Calculated properties

| Compound | Symmetry | Case | Method | Remark | Result |
|---|---|---|---|---|---|
| MgSb2 | Cmce | - | TM | doubtful | mean density of states in a window of roughly ±0.4 eV centred on EF 0.136 states/eV per atom |
| Ba4NiAgO8 | Cmmm | -1% uniaxial strain along [100] | r2SCAN | - | mean density of states in a window of roughly ±0.4 eV centred on EF 0.622 states/eV per atom; spin polarization near the Fermi level -26.19 %; largest on-site spin moment 0.255 Bohr magnetons; strain energy 0.579 meV atom⁻¹; uniaxial stress (+ tensile, − compressive) -1.202 GPa |
| Ni2N | Pbcn | - | LDA | - | mean density of states in a window of roughly ±0.4 eV centred on EF 0.922 states/eV per atom |
| RuRhNi2Cu8 | I4/mmm | - | PBEsol | - | mean density of states in a window of roughly ±0.4 eV centred on EF 0.900 states/eV per atom; Hill shear modulus 64.42 GPa; polycrystalline Young's modulus (Hill) 174.2 GPa; C11 262.3 GPa; C12 156.0 GPa; C13 177.2 GPa |
| NaRuO3 | R-3c | - | TPSS | not the ground state | mean density of states in a window of roughly ±0.4 eV centred on EF 0.579 states/eV per atom; spin polarization near the Fermi level 22.16 %; largest on-site spin moment 0.969 Bohr magnetons |
| Mo4NiGaS8 | F-43m | on the lattice of Cr4NiGaS8 | TM | - | mean density of states in a window of roughly ±0.4 eV centred on EF 0.451 states/eV per atom |
| WMo2O8 | P-3m1 | +2% biaxial strain in the (001) plane | r²SCAN+rVV10 | - | mean density of states in a window of roughly ±0.4 eV centred on EF 0.294 states/eV per atom; strain energy 5.407 meV atom⁻¹; mean in-plane stress σ∥ (positive = tensile) 2.648 GPa |
| ordered TiSe1.5Te0.5 | P-6m2 | - | TASK | - | mean density of states in a window of roughly ±0.4 eV centred on EF 0.485 states/eV per atom |